CoCu3 in Pmmn was studied in r2SCAN (remark: not the ground state; doubtful: the cell isn't fully relaxed), where its mean density of states in a window of roughly ±0.2 eV centred on EF equals 0.522 states/eV per atom, its degree of spin polarisation around EF equals -37.91 % and its largest local magnetic moment (spin contribution) equals 1.840 Bohr magnetons. Within N12, Fe3Co3Pt2 in Fmmm is found to have a mean density of states in a window of roughly ±0.2 eV centred on EF of 1.029 states/eV per atom, a degree of spin polarisation around EF of -43.48 % and a largest local magnetic moment (spin contribution) of 2.608 Bohr magnetons. Within WC, TiHfIn in P4/nmm (using the ScHfIn cell parameters) is found to have a mean density of states in a window of roughly ±0.2 eV centred on EF of 1.124 states/eV per atom. WRh₄ in I4/m was studied in PBEsol, where its mean density of states in a window of roughly ±0.2 eV centred on EF equals 1.184 states/eV per atom.